Calculated properties

formula; space group; system; method; remark; defect formation energy [eV]
HfPdNiAl; P-6m2; neutral Ni-on-Hf antisite (14-fold site), 32-atom cell, from the pure elements; DFT-r2SCAN; -; 2.78
Sc2ZrIr9; P4/mmm; neutral Sc monovacancy, supercell size: 24 atoms, reference: pure elements; r2SCAN+D3(BJ)+SOC; doubtful: it includes the strain energy of another functional's geometry; 5.36
Ge2Si3; Cm; neutral Ge vacancy (site 4 of 4), 30-atom cell, Ge-rich; SevenNet-0 (machine-learned potential); -; 1.56
Ti4Rh5Cu; P4/mmm; neutral Cu monovacancy, supercell size: 40 atoms, reference: pure elements; r2SCAN+SOC; doubtful: it includes the strain energy of another functional's geometry; 0.97
GaBPSb; P3m1; neutral Sb-on-B antisite defect, supercell size: 36 atoms, reference: pure elements; DFT-r2SCAN; -; 3.02
KGaSb4; Pnma; neutral Sb vacancy (site 3 of 4), 48-atom cell, from the pure elements; DFT-HSE06; doubtful: it includes the strain energy of another functional's geometry; 1.78
ZrV4Mo; F-43m; neutral Mo monovacancy, supercell size: 24 atoms, reference: pure elements; revTPSS; doubtful: it includes the strain energy of another functional's geometry; 5.18
Lu2Si2O7; P41212; neutral Si vacancy, 44-atom cell, from the pure elements; DFT-r2SCAN; -; 13.57
WRuCu2Al6; Amm2; neutral Ru-on-Al antisite defect (site 3 of 6), supercell size: 30 atoms, reference: pure elements; r2SCAN+D3(BJ)-ATM; -; -0.67
CsRbNa2Se2; P4mm; neutral Na interstitial, supercell size: 24 atoms, reference: pure elements; DFT (LDA); doubtful: it includes the strain energy of another functional's geometry; 1.38
In5N2PAs2; Imm2; neutral In monovacancy (next to 2 As and 2 P), supercell size: 30 atoms, reference: pure elements; MACE-MPA-0 (machine-learned potential); -; 2.46
In4AlN2As3; P1; neutral O interstitial, 30-atom cell, from the pure elements; DFT-HSE06; doubtful: it includes the strain energy of another functional's geometry; -1.57
Bi4Sb2Se3Te6; P3m1; neutral Se-on-Te antisite defect (site 3 of 6), supercell size: 60 atoms, reference: pure elements; rev-vdW-DF2; doubtful: it includes the strain energy of another functional's geometry; -0.10
TaNbN2; P-62m; neutral Ta vacancy (site 1 of 2), 36-atom cell, from the pure elements; DFT-HSE06; doubtful: it includes the strain energy of another functional's geometry; 4.42
VMo3N4; P-6m2; neutral H interstitial defect, supercell size: 32 atoms, reference: pure elements; r2SCAN-L; doubtful: it includes the strain energy of another functional's geometry; 1.14
double perovskite NaLa2IrO6; -; neutral Li interstitial defect, supercell size: 40 atoms, reference: pure elements; vdW-DF2; doubtful: it includes the strain energy of another functional's geometry; -1.27
Au6Si; P4/mmm; neutral Si vacancy, 28-atom cell, Si-rich; AM05; doubtful: it includes the strain energy of another functional's geometry; 1.31
YMnSi; Pnma; neutral Y vacancy, 24-atom cell, from the pure elements; PET-OMat-S (machine-learned potential); -; 3.41
CaAl3Ge; P1; neutral Al vacancy (site 2 of 3), 25-atom cell, from the pure elements; DFT-PBEsol; -; 0.41
Ti2SbTe2; R-3m; neutral Te interstitial, supercell size: 35 atoms, reference: pure elements; HSE06+D3(BJ); doubtful: it includes the strain energy of another functional's geometry; 1.02
AlOCl; -; neutral Cl monovacancy in a sheet, supercell size: 24 atoms, reference: pure elements; DFT-PBEsol; -; 3.68
TaIr3Al2; P4/mmm; neutral Ir vacancy (13-fold site), 24-atom cell, from the pure elements; MACE-MPA-0 (machine-learned potential); -; 2.73
Ti4GeC2P; P-6m2; neutral C interstitial, supercell size: 32 atoms, reference: pure elements; DFT-PBEsol; -; 1.79
Pb4SnSe4Te; Cm; neutral Se-on-Pb antisite (site 3 of 4), 30-atom cell, from the pure elements; DFT-r2SCAN; -; 2.70